With HSE06 (relaxed in HSE06) + transition-state theory with r2SCAN prefactors, we obtain for H_i in a-In₂O₃ (180-atom sample no. 2) (remark: a learned potential made the glass; the activation energy is too high, to judge by measurements) an Arrhenius pre-exponential of the diffusivity as log10(D_0 in cm²/s), q = +1, T = 100–400 °C of -1.5.
With r2SCAN ΔSCF on HSE06 geometries, we obtain for an O atom (bonded to 2 Hf at 1.89 to 2.06 Å with an angle of 132°; 3.4 Å from the defect's centre; 3.2 Å into the amorphous HfO2 from the SiO2/HfO2 interface nearest the channel's lower face) at interstitial H (charge -1; 3.7 Å into the amorphous HfO2 from the SiO2/HfO2 interface nearest the channel's lower face) in a stack of HfO₂ on SiO₂/Si(110) (remark: atoms' shifts narrowly missed their lab check; one small model of the interface; includes a wider rearrangement of the stack) an O 1s core-level shift relative to the same atom in the defect-free structure of -0.06 eV.
With RPBE//r2SCAN+rVV10, we obtain for the reaction O-H* + SiH3(NiPr2) → O-SiH3* + HNiPr2 (first ligand exchange) on m-HfO₂(1̄11) carrying 2.3 terminal OH/nm², 2.3 bridging OH/nm² and 2.3 H₂O/nm² (1.31 nm² cell) (remark: r2SCAN+rVV10 missed its lab check on barriers; a higher saddle may lie on the way; the by-product is still bonded; the path ends above the lowest product, and the step's own rise may be far lower) an overall activation energy, largest rise from any state to a later one, with desorption included of 1.73 eV.
Calculations on a C atom (bonded to 3 H and Si; one of 3 alike) of intact adsorbed SiMe3Cl on clean Cu₂O(111) (coverage 0.81 per nm²) with r2SCAN ΔSCF on r2SCAN+rVV10 geometries (remark: not checked against measurements; another termination may be more stable; the surface is metastable, as it has a lower form; includes a rearrangement of the slab; at best metastable, as a reacted form is lower) yield a C 1s core-electron binding energy shift (ΔCEBE) from the C site with 3 H and one Si as bonded neighbours in an isolated SiMe3Cl molecule of -0.36 eV, an initial-state contribution to the C 1s core-level binding-energy shift relative to C bonded to 3 H and Si in gaseous SiMe3Cl of 1.12 eV and a relaxation contribution to the C 1s BE shift relative to C bonded to 3 H and Si in the free SiMe3Cl molecule of -1.48 eV.
With hybrid DFT (HSE06), we obtain for oxygen interstitial close to the amorphous ZrO₂/amorphous Al₂O₃ interface (5.3 Å into the amorphous ZrO2 from interface 1, bonded to 3 Zr at charge +2, bonded to 3 Zr at charge -2, Fermi level at the VBM of amorphous ZrO2, against O2 molecules) (remark: one site in one model; its depth differs with its charge; not checked against measurements) an E_f (q = +1) of -0.22 eV and an E_f (q = -1) of 2.90 eV.
With binary-encounter-Bethe (BEB) theory on G0W0 levels//ωB97X-D3(BJ), we obtain for gaseous BMe2(NSi2H6) (name: (disilylamino)dimethylborane) (remark: not checked against measurements) a k_ion (Maxwellian electrons, k_BT = 2 eV) of 3.3e-16 m³/s, a k_ion (Maxwellian electrons, k_BT = 3 eV) of 3.3e-15 m³/s, a k_ion (Maxwellian electrons, k_BT = 5 eV) of 2.4e-14 m³/s and a k_ion (Maxwellian electrons, k_BT = 10 eV) of 1.3e-13 m³/s.
Calculations on an Y-for-Hf substitution (YHf) in hafnon (HfSiO₄) (net spin 1 μB at charge 0 and 0 μB at charge -1) with hybrid DFT (HSE06) (remark: depends on the cell's size) yield a (0/−) defect level above the top of the valence band of 0.32 eV and a (0/−) defect level below the bottom of the conduction band of 6.92 eV.
Calculations on an N atom (bonded to 5 Ta at 2.11 to 2.28 Å; 2.5 Å from the defect's centre; in the electrode's outer plane) at interstitial O (1.9 Å into the amorphous HfO2 from the electrode's outer plane) in a stack of amorphous HfO₂ film with TaN(001) top and bottom electrodes and 4.8 × 10¹⁴ cm⁻² of extra oxygen with LAK ΔSCF on r2SCAN geometries (remark: atoms' shifts narrowly missed their lab check; one small model of the interface; the stack has a lower, rebuilt form; includes a wider rearrangement of the stack) yield a N 1s core-level shift relative to the same atom in the defect-free structure of -0.35 eV.
Calculations on interstitial O near the interfaces of SiO₂ on 4H-SiC(0001) and (000-1) (0.6 Å into the amorphous SiO2 from interface 2, the C face, (000-1), of 4H-SiC against SiO2, bonded to 2 Si at charge 0, bonded to 2 Si at charge -2) with hybrid DFT (HSE06) (remark: one site in one model; a metastable level; includes a wider rearrangement of the stack; its rebonding leaves an atom further out short of a bond; the defect moves or rebonds away from this site; this method missed its lab check; includes rebonding) yield an E_opt(-1 → 0) above E_V of 4H-SiC of 0.41 eV, a relaxation energy after the vertical transition from charge -1 to 0 of 2.66 eV and an offset ΔQ of the potential energy minima in the configuration coordinate diagram, 0/-1 of 7.1 amu^½ Å.
With HISS, we obtain for Si_Ga near the a-Al₂O₃/a-InGaZnO₄ interface (0.3 Å into the amorphous InGaZnO4 from interface 2, at a site bonded to 5 O) (remark: one site in one model; a metastable level in HSE06; involves a charge at which the stack's own anions bond to each other; not converged with the cell's size; an unsure charge correction; the same calculation in HSE06 missed its lab check) an E(+3/+2) − E_V, with E_V of amorphous InGaZnO₄ of 2.01 eV.
Calculations on an O atom (bonded to 1 In and 2 Ga; 3.06 Å from the defect) at an O vacancy (charge 0; the missing O was bonded to 2 Ga and 1 Zn; nearest metals Ga at 1.5 Å, Zn at 1.8 Å, In at 2.5 Å, Ga at 3.0 Å and Zn at 3.2 Å) in amorphous In-Ga-Zn oxide (In:Ga:Zn = 2:3:1) with DFT (r2SCAN) (remark: not checked against measurements; a learned potential made the glass; with the core hole its sign may differ) yield an O 1s binding energy shift in the initial-state approximation, relative to the O mean in the pristine film of -0.60 eV and an initial-state contribution to the O 1s binding energy shift, referenced to the same atom with no defect present of -0.37 eV.
Calculations on the gas-phase reaction WH₃(O)Cl + H₂ → WH₄(O) + HCl with collision-limit rate theory on ωB97M-V//ωB97X-D3(BJ) (remark: this method missed its lab check on rates; no saddle was found, and the real rate may be far lower) yield a base-10 logarithm of an upper bound on the probability of reaction per collision (100 °C, high-pressure limit) of -24.3, a base-10 logarithm of an upper bound on the probability of reaction per collision (200 °C, high-pressure limit) of -19.0, a base-10 logarithm of an upper bound on the probability of reaction per collision (300 °C, high-pressure limit) of -15.6 and a base-10 logarithm of an upper bound on the probability of reaction per collision (400 °C, high-pressure limit) of -13.2.